DFT results

r2SCAN predicts that monoclinic Ba$_8$PdPt$_2$In in No. 10 has a nearest neighbours (Ba–Pd) of 3.13 Å, a nearest neighbours (Ba–Pt) of 3.13 Å and a nearest neighbours (Ba–In) of 3.45 Å.
r2SCAN+U gives RaMnO2 in P3121 a nearest neighbours (Mn–O) of 1.98 Å and a nearest neighbours (Ra–O) of 2.79 Å.
r2SCAN+U predicts that Li₅WBr₈ in #65 has a nearest neighbours (W–Br) of 2.63 Å and a nearest neighbours (Li–Br) of 2.65 Å.
r2SCAN predicts that tetragonal Ca$_5$Cu$_2$In in No. 140 has a nearest neighbours (Cu–Cu) of 2.43 Å, a nearest neighbours (Ca–Cu) of 3.07 Å and a nearest neighbours (Ca–In) of 3.34 Å.
r2SCAN predicts that orthorhombic ScZn$_2$Al in No. 63 has a nearest neighbours (Zn–Al) of 2.71 Å and a nearest neighbours (Sc–Zn) of 2.80 Å.
r2SCAN predicts that monoclinic Y$_2$Pt$_3$Ga$_9$ in No. 15 has a nearest neighbours (Pt–Ga) of 2.56 Å and a nearest neighbours (Y–Ga) of 3.00 Å.
r2SCAN gives monoclinic Ag$_3$TiBr$_2$F$_6$ in No. 12 a nearest neighbours (Ti–F) of 1.87 Å, a nearest neighbours (Ag–F) of 2.42 Å and a nearest neighbours (Ag–Br) of 2.58 Å.
r2SCAN predicts that rhombohedral NaBaSc(BO$_3$)$_2$ in No. 148 has a nearest neighbours (B–O) of 1.37 Å, a nearest neighbours (Sc–O) of 2.09 Å, a nearest neighbours (Na–O) of 2.39 Å and a nearest neighbours (Ba–O) of 2.78 Å.
r2SCAN predicts that hexagonal InNbS$_2$ in No. 194 has a nearest neighbours (Nb–S) of 2.49 Å and a nearest neighbours (In–S) of 3.25 Å.
r2SCAN+rVV10 predicts that triclinic C$_{14}$H$_{24}$Cu$_2$O$_{22}$ in No. 2 has a nearest neighbours (H–O) of 0.97 Å, a nearest neighbours (H–C) of 1.09 Å, a nearest neighbours (C–O) of 1.24 Å and a nearest neighbours (Cu–O) of 1.93 Å.
r2SCAN+rVV10 predicts that Sr5Te4Se in I4/mmm has a nearest neighbours (Sr–Se) of 3.15 Å and a nearest neighbours (Sr–Te) of 3.26 Å.
r2SCAN+rVV10 predicts that monoclinic Cs$_2$Pb$_2$Se$_3$ in No. 15 has a nearest neighbours (Pb–Se) of 2.78 Å and a nearest neighbours (Cs–Se) of 3.58 Å.
r2SCAN predicts that orthorhombic Na$_4$Au$_2$BiP in No. 38 has a nearest neighbours (Au–P) of 2.39 Å, a nearest neighbours (Au–Bi) of 2.78 Å, a nearest neighbours (Na–P) of 3.04 Å and a nearest neighbours (Na–Bi) of 3.10 Å.
r2SCAN predicts that LaTi2Rh2 in I4/mmm has a nearest neighbours (Ti–Rh) of 2.52 Å and a nearest neighbours (La–Rh) of 3.34 Å.
r2SCAN gives orthorhombic NiIr$_3$Si$_2$ in No. 26 a nearest neighbours (Ir–Si) of 2.35 Å and a nearest neighbours (Ni–Si) of 2.46 Å.
r2SCAN predicts that tetragonal TiCoZn in No. 99 has a nearest neighbours (Ti–Co) of 2.49 Å, a nearest neighbours (Co–Zn) of 2.54 Å and a nearest neighbours (Zn–Zn) of 2.62 Å.
r2SCAN+rVV10 predicts that C7H8MnN4O3 in P-1 has a nearest neighbours (O–H) of 0.98 Å, a nearest neighbours (N–H) of 1.02 Å, a nearest neighbours (C–H) of 1.08 Å, a nearest neighbours (N–N) of 1.16 Å, a nearest neighbours (C–O) of 1.26 Å and a nearest neighbours (C–C) of 1.38 Å.
r2SCAN gives cubic NiCr$_2$Te$_4$ in No. 227 a nearest neighbours (Ni–Te) of 2.47 Å and a nearest neighbours (Cr–Te) of 2.73 Å.
r2SCAN gives TlSmW2O8 in C2/c a nearest neighbours (W–O) of 1.78 Å, a nearest neighbours (Sm–O) of 2.35 Å and a nearest neighbours (Tl–O) of 2.83 Å.
r2SCAN gives W6MoCr in Cmmm a nearest neighbours (W–W) of 2.69 Å, a nearest neighbours (W–Cr) of 2.70 Å and a nearest neighbours (W–Mo) of 2.72 Å.
r2SCAN gives orthorhombic Y$_6$Ir$_2$Sn in No. 71 a nearest neighbours (Ir–Ir) of 2.61 Å, a nearest neighbours (Y–Ir) of 2.74 Å and a nearest neighbours (Y–Sn) of 3.16 Å.
r2SCAN gives tetragonal Sc$_5$Co$_2$In$_2$Ga in No. 127 a nearest neighbours (Sc–Co) of 2.51 Å, a nearest neighbours (Sc–Ga) of 2.88 Å and a nearest neighbours (Co–In) of 3.05 Å.
r2SCAN+rVV10 gives C10H12As2Cl4O2S2 in P21/c a nearest neighbours (C–H) of 1.08 Å, a nearest neighbours (C–O) of 1.36 Å, a nearest neighbours (C–C) of 1.39 Å, a nearest neighbours (C–S) of 1.84 Å and a nearest neighbours (As–Cl) of 2.22 Å.
r2SCAN+rVV10 predicts that monoclinic Sr$_2$GeCl$_6$ in No. 14 has a nearest neighbours (Ge–Cl) of 2.61 Å and a nearest neighbours (Sr–Cl) of 2.91 Å.